Pt3IrSi2 [Cm] by r²SCAN -> ⟨dNN⟩ (Ir site, 4-fold coordination) 2.430 angstrom